DFT results

Compound & Case & Functional & Remark & Result \\
\hline
H-terminated Si(001)-(2×1) with one subsurface As atom directly below the reaction site & reaction H* + H* → H2(g) (recombinative desorption) at the two atoms of one dimer (Si-H and Si-H), 2.36 nm² cell & r²SCAN+rVV10 & this method missed its lab check on barriers; its electronic state is in doubt & activation energy of the reverse reaction starting from the adsorbed products 1.02 eV \\
aminated monoclinic HfO$_{2}$(001) surface carrying 3.8 μ-NH$_{2}$ and 3.8 μ-OH groups per nm² & etch step *Hf + *OH + HCl(g) + H2O(g) → *Hf-Cl + H2O(g) + H2O(g) (HCl turning OH into H2O, with H2O as the proton's relay), 1.06 nm² cell & HSE06-D3(BJ)//r²SCAN+rVV10 & not checked against measurements; a barrierless path may exist; other bonds change too; the surface is metastable, as it has a lower form & E$_{a}$,rev (from the adsorbed products) 1.16 eV; overall activation barrier including product desorption (maximum energy increase from any state to a subsequent one) 2.51 eV \\
Si• with Ge, O and Si back bonds near the interface of HfO$_{2}$/SiO$_{2}$ on Si$_{0.75}$Ge$_{0.25}$(001) coherently strained to Si & 0.6 Å into the Si0.75Ge0.25 from interface 1, the upper (001) face of Si0.75Ge0.25 against SiO2, total charge 0, reaction: Si• + HF → Si-F + H & RPBE & one path at one site in one model; the released atom ends up bonded, not free; not checked against measurements & barrier height for the reverse reaction 1.54 eV \\
4H-SiC(0001), with one OH on each top Si atom & etch step (*C)3Si(OH) + HBr(g) → (*C)3SiBr + H2O(g) (HBr replacing OH), 0.98 nm² cell & r²SCAN+rVV10 & this method missed its lab check on barriers; a higher saddle may lie on the way; on the hexagonally stacked one of this polytype's two terraces; the saddle covers only a later part of the step; the saddle covers only part of the step; the saddle may be that of another motion & reverse barrier height measured from the adsorbed product state 2.21 eV \\
Si dangling bond with three Si back-bonds near the SiO$_{2}$/Si$_{0.75}$Ge$_{0.25}$(001) interface, the Si$_{0.75}$Ge$_{0.25}$ strained to Si & 0.8 Å into the Si0.75Ge0.25 from interface 2, total charge 0, reaction: Si• + HF → Si-F + H & HISS & one path at one site in one model; the released atom ends up bonded, not free; the products have a lower arrangement; not checked against measurements & barrier height for the reverse reaction 1.57 eV; reaction energy ΔE$_{r}$ (E$_{FS}$ − E$_{IS}$) -0.32 eV \\
V_O near the a-SiO$_{2}$/a-InGaZnO$_{4}$ interface, model 2 & 5.4 Å into the amorphous SiO2 from interface 1, total charge 0, reaction: Si-Si + a free H atom → Si• + H-Si, or a bridge of H & r²SCAN+rVV10 & one path at one site in one model; a doubtful saddle; no saddle lies above both ends; not checked against measurements & barrier height for the reverse reaction 1.07 eV \\
Si(100)-(2×1), with one F on each dimer atom & etch step (*O)2(*SiF)SiF + F(g) → (*O)(*SiF)SiF2 + *O• (F• breaking the Si-O back bond, from the Si side; O inserted in two of its back bonds), 1.18 nm² cell & HSE06-D3(BJ)//r²SCAN+rVV10 with a ωB97M-V cluster correction & r2SCAN+rVV10 missed its lab check on barriers; a barrierless path may exist; its electronic state is in doubt; other bonds change too; semilocal DFT tends to lower or remove radicals' barriers; the saddle covers only a later part of the step; the saddle covers only part of the step & energy barrier for the back reaction 1.62 eV \\
adsorbate-free α-Al$_{2}$O$_{3}$(0001) & ligand transfer O* + CF4 → O-CF3* + F*, which hands F to a top Al atom (originally bonded to 3 O), 1.37 nm² cell & RPBE//r²SCAN+rVV10 & not checked against measurements; other bonds change too & energy barrier for the back reaction 3.86 eV \\
bare monoclinic ZrO2(-111) & etch step *OH + *OH → *O + H2O(g) (H2O forming from OH and a neighbouring OH; once the site has reacted with 2 HBr), 1.33 nm² cell & ωB97M-V//r²SCAN+rVV10 & not checked against measurements; a higher saddle may lie on the way; the initial surface may have a lower form; the saddle covers only a later part of the step; the saddle covers only part of the step & E$_{a}$,rev (from the adsorbed products) 0.48 eV \\
(2×1)-reconstructed Ge(100) surface with each dimer atom capped by a single H & etch step (*Ge)GeF3 + HCl(g) → *GeH + GeClF3(g) (HCl breaking the last Ge-Ge back bond; once the site has reacted with 2 HF), 1.28 nm² cell & rev-vdW-DF2//r²SCAN+rVV10 & r2SCAN+rVV10 missed its lab check on barriers; may include the relief of strain in an etched pit; other bonds change too & ΔE‡_rev (from an intermediate) 0.53 eV \\
near-interface Si dangling bond with three O back-bonds at SiO$_{2}$/Si-strained Si$_{0.5}$Ge$_{0.5}$(001) & 3.6 Å into the amorphous SiO2 from interface 2, total charge 0, reaction: Si• + H2O → Si-OH + H & r²SCAN+rVV10 & one path at one site in one model; an end point may not be fully relaxed; not checked against measurements & barrier height for the reverse reaction 0.76 eV \\
regular gallium-oxygen bond near the interface of amorphous HfO$_{2}$ on amorphous InGa$_{3}$Zn$_{2}$O$_{8}$ & 2.2 Å into the amorphous InGa3Zn2O8 from interface 1, total charge 0, reaction: Ga-O + NH3 → Ga-NH2 + H-O & HSE & one path at one site in one model; an end point may not be fully relaxed; the end is hardly a minimum; more than one step, with one saddle converged; the products have a lower arrangement; not checked against measurements & barrier height for the reverse reaction 0.01 eV \\
a-Al$_{2}$O$_{3}$/a-InGaZnO$_{4}$ interface with a nearby oxygen vacancy & 2.0 Å into the amorphous Al2O3 from interface 2, total charge +2, reaction: H in the O vacancy + H on a nearby anion → the vacancy + H2 & HISS & one path at one site in one model; may include a change elsewhere in the stack; not checked against measurements & barrier height for the reverse reaction 0.84 eV \\
β-Si$_{3}$N$_{4}$(0001) at surface densities of 6.0 F nm⁻² and 6.0 NH nm⁻² & etch step (*N)2SiF2 + HF(g) → (*N)SiF3 + *NH (HF breaking the Si-N back bond; once the site has reacted with 1 HF; the site also has a dative bond to *NH2), 1.50 nm² cell & rev-vdW-DF2//r²SCAN+rVV10 & r2SCAN+rVV10 missed its lab check on barriers; other bonds change too & energy barrier for the reverse reaction 2.07 eV \\
As dangling bond (backed by one Al, one Ga and one In) near the interface of Al$_{2}$O$_{3}$ on As-terminated In$_{0.5}$Ga$_{0.5}$As(001) & 1.0 Å into the In0.5Ga0.5As from interface 2, the lower As-terminated (001) face of In0.5Ga0.5As against Al2O3, total charge +1, reaction: As-H → bare As + H in a nearby bond & HISS & one path at one site in one model; the bonds that change differ from those named; an end point may not be fully relaxed; more than one step, with one saddle converged; the products have a lower arrangement; not checked against measurements & barrier height for the reverse reaction 0.78 eV \\
clean Si0.75Ge0.25(001)-2×1, strained to the lattice of Si (−1.0%) & reaction GeH4(g) → GeH3* + H* (dissociative adsorption; GeH3 goes to the Ge atom and H to the Si atom) at the two atoms of one dimer (bare Si and bare Ge), 2.36 nm² cell & r²SCAN+rVV10 & this method missed its lab check on barriers; one random arrangement of the alloy; other bonds change too; the product isn't quite the equation's & activation energy for the back reaction 2.07 eV \\